Computed values

DFT-r2SCAN predicts that amorphous Hf82Al10Mg8 oxynitride with 5% N (remark: a learned potential made the glass) has a static dielectric constant ε0 of 17.8.

DFT-r2SCAN gives amorphous lanthana (remark: a learned potential made the glass) a static dielectric constant ε0 of 25.8.

DFT-r2SCAN gives amorphous Hf59Nb20Ti11Al10 oxide (remark: a learned potential made the glass) a static dielectric constant ε0 of 18.2.

DFT-r2SCAN gives amorphous tantalum barium oxide (Ta0.55Ba0.45O1.825) (remark: a learned potential made the glass) a static dielectric constant ε0 of 14.6.

DFT-r2SCAN gives amorphous Y47Si39Zr14 oxide (remark: a learned potential made the glass) a static dielectric constant ε0 of 12.8.

DFT-r2SCAN gives amorphous SiAlON (22.9 at.% Si, 16.6 at.% Al, 39.9 at.% O and 20.6 at.% N) (remark: a learned potential made the glass) a static dielectric constant ε0 of 7.53.

DFT-r2SCAN gives amorphous ITO (In:Sn = 86:14) (remark: a learned potential made the glass) a static dielectric constant ε0 of 16.6.

DFT-r2SCAN predicts that amorphous Ta80Ti13Si7 oxide (remark: a learned potential made the glass) has a static dielectric constant ε0 of 17.7.